First-principles data

| formula | symmetry | case | functional | remark | result |
|---|---|---|---|---|---|
| HfZrO4 (hafnium zirconate) | Pc | Mg substitutional on Hf (Mg_{Hf}), polar orthorhombic phase, Hf and Zr in alternate (001) planes, charge -2, atom: Zr with 7 O at 1.98 to 2.28 Å, 3.6 Å from the defect | HSE06 ΔSCF on r2SCAN geometries | such values missed their lab check, which had only other elements | EB(Zr 3d) − EB(Zr 3d, perfect crystal) -0.47 eV |
| monoclinic zirconium(IV) oxide | P21/c | Pd substitutional on Zr (Pd_{Zr}), charge -2, atom: Zr with 7 O at 1.96 to 2.30 Å, 4.1 Å from the defect | HSE06 ΔSCF on r2SCAN geometries | such values missed their lab check, which had only other elements | EB(Zr 3d) − EB(Zr 3d, perfect crystal) -0.70 eV |
| ZrO2 on Al2O3 (both amorphous) | - | Zr atom (bonded to 7 O at 2.02 to 2.28 Å; 3.0 Å from the defect's centre; 3.2 Å into the amorphous ZrO2 from the interface) at an O vacancy (charge +2; 1.7 Å into the amorphous ZrO2 from the interface) in a stack | r2SCAN ΔSCF on HSE06 geometries | atoms' shifts narrowly missed their lab check; one small model of the interface; includes a wider rearrangement of the stack | Zr 3d core-level shift (CLS) referenced to the same atom in the defect-free cell 0.37 eV |
| ZrSiO4 | I41/amd | F on O's site, charge +1, atom: Zr with 7 O at 2.04 to 2.30 Å and 1 F at 2.31 Å, 2.3 Å from the defect | r2SCAN ΔSCF | such values missed their lab check, which had only other elements | EB(Zr 3d) − EB(Zr 3d, perfect crystal) 0.52 eV; Zr 3d BE shift due to initial-state effects, relative to the perfect lattice 0.53 eV; ΔEB(Zr 3d) due to final-state effects (vs. the pristine host) -0.01 eV |
| Hf0.5Zr0.5O2 on SiO2 (both amorphous) | - | Zr atom (bonded to 6 O at 1.95 to 2.22 Å; 1.3 Å into the amorphous Hf0.5Zr0.5O2 from the interface) in a stack | r2SCAN ΔSCF on HSE06 geometries | atoms' shifts narrowly missed their lab check; one small model of the interface | Zr 3d core-level shift with respect to the mean binding energy in the a-Hf0.5Zr0.5O2 interior -0.13 eV |
| TiN(001)/amorphous ZrO2/TiN(001) with an excess of 5.2 O atoms nm⁻² | - | Zr atom (bonded to 6 O at 2.07 to 2.24 Å and 1 N at 2.71 Å; 2.7 Å into the amorphous ZrO2 from the electrode's outer plane) in a stack | r2SCAN ΔSCF | atoms' shifts narrowly missed their lab check; one small model of the interface; the shift's zero is unsure by a few tenths of an eV | ΔBE(Zr 3d) vs. the mean in amorphous ZrO2 at 3–5.5 Å from the metal 0.16 eV |